{"formula": "α-cristobalite SiO2(101) surface with 4.9 single silanol groups per nm²", "case": "band of the antisymmetric N-C stretch of CH3 bonded to N (mixed with the rock of CH3 bonded to N; skeletal bend at Si bonded to C, two N and O; the lower in wavenumber of 2 such; one mode per cell) at the reacting site after the step O-H* + SiMe2(NMe2)2 → O-SiMe(NMe2)2* + CH4, A_cell = 1.6 nm²", "xc": "rev-vdW-DF2", "remark": "the product may have lower forms", "mean bond length ⟨r⟩ of the stretching bonds [Å]": 1.472}
{"formula": "otherwise H-passivated (110) surface of Si", "case": "band of the Si-C stretch of CH3 bonded to Si (mixed with the wag of SiH2 bonded to C and Si; one mode per cell) at the reacting site before the step SiH2CH3* → SiH* + CH4(g) (at two bonded surface atoms (Si-SiH2CH3 and Si-H)), A_cell = 1.3 nm²", "xc": "GGA-PBEsol", "mean bond length ⟨r⟩ of the stretching bonds [Å]": 1.879}